DFT results

[PBEsol] RbPt₂B₂ in #12, wavelength: 633, thickness: 10: least plasma energy over polarisations = 0.90 eV, width of the clear window above the lowest plasmon = 1.13 eV, reflectance at 633 nm = 19 %, plasmonic quality −ε1/ε2 at 633 nm = 0.00, lightness L* = 54, redness a* = 1
[r²SCAN] NaLi₂Au in #225: least plasma energy over polarisations = 5.71 eV, share of sunlight that a flat surface absorbs = 18 %, plasmonic quality −ε1/ε2 at 555 nm = 3.28, reflectance at 555 nm = 87 %, transmittance of daylight through a film 10 nm thick = 53 %, contrast of the reflectance between polarisations at 555 nm = 0 points
[r²SCAN] Sr₂PtAs in #225: least plasma energy over polarisations = 4.18 eV, share of sunlight that a flat surface absorbs = 50 %, plasmonic quality −ε1/ε2 at 633 nm = 0.00, reflectance at 633 nm = 22 %, transmittance of daylight through a film 10 nm thick = 40 %
[r²SCAN+rVV10] CsI3Br in P-6m2: least plasma energy over polarisations = 0.17 eV, share of sunlight that a flat surface absorbs = 63 %, plasmonic quality −ε1/ε2 at 633 nm = 5.22, reflectance at 633 nm = 38 %
[PBEsol] L12 Pt₃Ge in #221, wavelength: 800, thickness: 10: least plasma energy over polarisations = 2.87 eV, ratio of the second-greatest to the greatest of the three principal plasma energies = 1, reflectance at 800 nm = 50 %, plasmonic quality −ε1/ε2 at 800 nm = 0.00, lightness L* = 85, redness a* = -7
[r²SCAN+rVV10] CsCu₄Se₃ in #123: least plasma energy over polarisations = 1.00 eV, share of sunlight that a flat surface absorbs = 74 %, plasmonic quality −ε1/ε2 at 633 nm = 0.00, reflectance at 633 nm = 18 %
[PBEsol] LuPtSi in P-6m2, wavelength: 633, thickness: 10: least plasma energy over polarisations = 4.46 eV, ratio of the second-greatest to the greatest of the three principal plasma energies = 0.66, width of the clear window above the lowest plasmon = 0.00 eV, reflectance at 633 nm = 60 %, plasmonic quality −ε1/ε2 at 633 nm = 0.31, lightness L* = 81
[r²SCAN] LaPtP in #194, wavelength: 633, thickness: 10: least plasma energy over polarisations = 1.81 eV, reflectance at 633 nm = 36 %, plasmonic quality −ε1/ε2 at 633 nm = 0.00, lightness L* = 67, redness a* = -2, yellowness b* = 1
[r²SCAN] NaInO in #63: least plasma energy over polarisations = 1.26 eV, share of sunlight that a flat surface absorbs = 65 %, transmittance of daylight through a film 200 nm thick = 10 %, ratio of the second-greatest to the greatest of the three principal plasma energies = 0.35
[r²SCAN] Sr₃SnN in #221: least plasma energy over polarisations = 2.51 eV, share of sunlight that a flat surface absorbs = 67 %, plasmonic quality −ε1/ε2 at 633 nm = 0.00, reflectance at 633 nm = 12 %
[PBEsol] Pt₃Al₅Si in #44, wavelength: 633, thickness: 10: least plasma energy over polarisations = 6.47 eV, ratio of the second-greatest to the greatest of the three principal plasma energies = 0.94, mean ε2 of the transitions between bands from 800 to 2500 nm = 26.2
[PBE] Ca₂C₆Te in #164, wavelength: 633, thickness: 10: least plasma energy over polarisations = 1.22 eV, width of the clear window above the lowest plasmon = 0.00 eV, reflectance at 633 nm = 39 %, plasmonic quality −ε1/ε2 at 633 nm = 0.37, lightness L* = 53, redness a* = 22
[r²SCAN] ZrTaN2 in P63/mmc: least plasma energy over polarisations = 4.32 eV, share of sunlight that a flat surface absorbs = 38 %, plasmonic quality −ε1/ε2 at 633 nm = 0.35, reflectance at 633 nm = 66 %, share of daylight that a film 10 nm thick passes = 22 %
[PBEsol] BaCu₂Al₂ in #139, wavelength: 555, thickness: 10: least plasma energy over polarisations = 4.07 eV, ratio of the second-greatest to the greatest of the three principal plasma energies = 1, reflectance at 555 nm = 61 %, plasmonic quality −ε1/ε2 at 555 nm = 0.49, lightness L* = 83, redness a* = 0.00
[PBEsol] IrPd₃Pt₄P in #63, wavelength: 633, thickness: 10: least plasma energy over polarisations = 2.59 eV, ratio of the second-greatest to the greatest of the three principal plasma energies = 0.93, reflectance at 633 nm = 69 %, plasmonic quality −ε1/ε2 at 633 nm = 0.50, lightness L* = 86, redness a* = 0.00
[r²SCAN] PdAl₂ in #225: least plasma energy over polarisations = 8.53 eV, share of sunlight that a flat surface absorbs = 17 %, plasmonic quality −ε1/ε2 at 633 nm = 5.09, reflectance at 633 nm = 91 %, transmittance of daylight through a film 10 nm thick = 60 %
[PBEsol] KIr₂P₂ in #139, wavelength: 633, thickness: 10: least plasma energy over polarisations = 1.60 eV, width of the clear window above the lowest plasmon = 0.00 eV, reflectance at 633 nm = 36 %, plasmonic quality −ε1/ε2 at 633 nm = 0.00, lightness L* = 67, redness a* = 1
[r²SCAN] B2 YRh: least plasma energy over polarisations = 4.71 eV, share of sunlight that a flat surface absorbs = 40 %, plasmonic quality −ε1/ε2 at 633 nm = 0.55, reflectance at 633 nm = 55 %, transmittance of daylight through a film 10 nm thick = 48 %
[PBEsol] LiMgIrGe in #216, wavelength: 532, thickness: 10: least plasma energy over polarisations = 6.52 eV, ratio of the second-greatest to the greatest of the three principal plasma energies = 1, reflectance at 532 nm = 43 %, plasmonic quality −ε1/ε2 at 532 nm = 0.00, lightness L* = 71, redness a* = -3
[PBEsol] NaTl₂Bi in #225, wavelength: 300, thickness: 10: least plasma energy over polarisations = 2.10 eV, ratio of the second-greatest to the greatest of the three principal plasma energies = 1, reflectance at 300 nm = 76 %, plasmonic quality −ε1/ε2 at 300 nm = 1.97, lightness L* = 85, redness a* = -2
[r²SCAN+rVV10] KCu₄S₃ in #123: least plasma energy over polarisations = 1.22 eV, share of sunlight that a flat surface absorbs = 75 %, plasmonic quality −ε1/ε2 at 1064 nm = 0.00, reflectance at 1064 nm = 15 %, transmittance of daylight through a film 10 nm thick = 76 %, contrast of the reflectance between polarisations at 1064 nm = 31 points
[r²SCAN+rVV10] rutile TaO2 in P42/mnm: least plasma energy over polarisations = 3.01 eV, share of sunlight that a flat surface absorbs = 53 %, plasmonic quality −ε1/ε2 at 633 nm = 1.09, reflectance at 633 nm = 36 %
[r²SCAN+rVV10] MgZr₂CF₄ in #166: least plasma energy over polarisations = 0.00 eV, share of sunlight that a flat surface absorbs = 45 %, plasmonic quality −ε1/ε2 at 1550 nm = 2.35, reflectance at 1550 nm = 67 %, contrast of the reflectance between polarisations at 1550 nm = 71 points
[PBEsol] LiMgCdIn in F-43m, wavelength: 250, thickness: 10: least plasma energy over polarisations = 7.68 eV, ratio of the second-greatest to the greatest of the three principal plasma energies = 1, reflectance at 250 nm = 80 %, plasmonic quality −ε1/ε2 at 250 nm = 3.19, lightness L* = 94, redness a* = -2